## Ag2GeSeTe2 (Cmc21)
HISS+SOC results
computed band-gap energy: 0.77 eV